Calculated properties

- bilayer of α-In2Se3-type Ga2S3 (fourfold side down) in AbBcA AbBcA stacking, site letters run upward through the stack, cations lowercase and anions uppercase: LDA (remark: not checked against measurements) energy relative to AbBcA BcCaB stacking 59.73 meV per unit cell, vdW gap d_vdW (atomic plane to atomic plane) 3.729 Å, ΔV (top vacuum − bottom vacuum) -2983.7 mV
- bilayer of α-In2Se3-type Ga2Se3 (fourfold side down) in AbBcA CaAbC stacking, site letters run upward through the stack, cations lowercase and anions uppercase: rev-vdW-DF2 (remark: not checked against measurements; rough, as the gap is nearly or fully closed; sensitive to the choice of valence shells) energy relative to AbBcA BcCaB stacking 9.8 meV per unit cell, vdW gap d_vdW (atomic plane to atomic plane) 3.208 Å